{"compound": "TaCuZn2", "space_group": "P4mm", "system": "(110) surface, 5.9 Å film", "method": "vdW-DF-cx", "average DOS within approximately ±0.2 eV of the Fermi level [states/eV per atom]": 0.451}
{"compound": "rhombohedral Cu-Sn compound Cu₂Sn₃", "space_group": "R-3c, rhombohedral", "method": "r2SCAN", "average DOS within approximately ±0.2 eV of the Fermi level [states/eV per atom]": 0.379}
{"compound": "orthorhombic Sc-Pt-Ga compound Sc₂Pt₂Ga", "space_group": "Immm, orthorhombic", "method": "r2SCAN", "average DOS within approximately ±0.2 eV of the Fermi level [states/eV per atom]": 0.556}
{"compound": "Zn7Al", "space_group": "I4/mmm", "system": "(100) surface, 9.7 Å film", "method": "HSE06", "average DOS within approximately ±0.2 eV of the Fermi level [states/eV per atom]": 0.306}